| crystal | symmetry | case | method | remark | result |
|---|---|---|---|---|---|
| A-type La2O3 | - | F(O)-Sr(La) complex, charge 0, on the O site with 6 La at 2.73 Å, atom: Sr with 6 O at 2.40 to 2.85 Å and 1 F at 2.80 Å, part of the defect | r2SCAN ΔSCF | such values missed their lab check, which had only other elements | Sr 3d core-level binding energy shift relative to substitutional Sr on the La site in charge state -1 0.23 eV; initial-state term of ΔE_B(Sr 3d) (reference: Sr on the La site, defect charge -1) 0.20 eV; final-state screening term in ΔE_B(Sr 3d) relative to Sr_La(q = -1) 0.03 eV |
| ordered Hf0.5Zr0.5O2 | Pc | Sr(Hf)-Ta(Hf) complex, polar orthorhombic phase, Hf and Zr in alternate (001) planes, charge -1, atom: Sr with 8 O at 2.26 to 3.08 Å, part of the defect | HSE06 ΔSCF on r2SCAN geometries | such values missed their lab check, which had only other elements | Sr 3d core-level binding energy shift relative to substitutional Sr on the Hf site in charge state -2 0.23 eV |